* 4H-CSi, Sb at the Si position, 4H polytype, Si(h) site, q = +1, no phonon-carrier scattering, directionally averaged: HSE06 (partly with r2SCAN force constants) + T-matrix and Boltzmann transport (remark: the same calculation in r2SCAN missed its lab check on dopants that give free carriers; the defect's scattering is probably a little low; from a small supercell, whose images affect the defect strongly) lattice contribution to the thermal conductivity at 300 K with 1 × 10¹⁷ defects per cm³ 466 W/m·K, lattice thermal conductivity at 300 K for a defect concentration of 1 × 10¹⁸ cm⁻³ 433 W/m·K, lattice heat conductivity for 1 × 10¹⁹ defects per cubic centimeter at 300 K 329 W/m·K, κ$_{L}$ at 300 K with 1 × 10²⁰ defects/cm³ 174 W/m·K